TaRh2Al (space group P4/mmm, #123)
functional: optB88-vdW
mean density of states in a window of roughly ±0.4 eV centred on EF: 0.534 states/eV per atom

Cr3N (space group P6_322, #182), -4.5% (0001) biaxial strain, out-of-plane dimension fixed
functional: HSE06 hybrid DFT
theoretical band gap: 0.00 eV

Mg5ZnS2Te4 (space group P3m1, #156), biaxially strained by +1.2% in the (0001) plane
functional: GLLB-SC
theoretical band gap: 3.14 eV

ScPt2In (space group Fm-3m, #225)
functional: r2SCAN meta-GGA
mean density of states in a window of roughly ±0.2 eV centred on EF: 0.424 states/eV per atom
Fermi velocity averaged over the Fermi surface: 7.945 10⁵ m/s